Simulation summary

Q: What does HSE06 give for Hf on La's site next to Zr on La's site in hexagonal La2O3 [P-3m1] (charge +1, spin 1/2, about Cs symmetry, nucleus: La with 7 O at 2.39 to 2.83 Å, 5.09 Å from the atom with the most spin) (remark: this charge is never the stable one; the isotropic part lacks core polarization)?
A: The principal ¹³⁹La hyperfine coupling of smallest magnitude is -6.05 MHz, the lanthanum-139 principal hyperfine constant A_2 (second largest in magnitude) is -12.2 MHz and the ¹³⁹La A-tensor principal component (largest in magnitude) is -13.6 MHz.